Calculated properties

When interstitial H (charge +1; 0.9 Å into the amorphous ZrO2 from the interface; nearest its centre are H at 0.0 Å, O at 1.0 Å and O at 2.5 Å) in a stack of amorphous ZrO2/amorphous SiO2 heterostructure is calculated with PBEsol on HSE06 geometries (remark: atoms' shifts narrowly missed their lab check; one small model of the interface; includes a wider rearrangement of the stack), the initial-state Zr 3d binding-energy shift caused by the defect (one atom 3.1 Å from the defect's centre) is 0.05 eV, the initial-state O 1s binding-energy shift caused by the defect (mean over 2 atoms 3.2 Å from the defect's centre, the lower in value of 2 sorts there) is 0.14 eV, the initial-state O 1s binding-energy shift caused by the defect (mean over 2 atoms 3.2 Å from the defect's centre, the higher in value of 2 sorts there) is 0.21 eV, the initial-state Si 2p binding-energy shift caused by the defect (one atom 3.2 Å from the defect's centre) is 0.15 eV, the initial-state O 1s binding-energy shift caused by the defect (one atom 3.5 Å from the defect's centre) is 0.24 eV and the initial-state O 1s binding-energy shift caused by the defect (one atom 3.6 Å from the defect's centre) is 0.06 eV.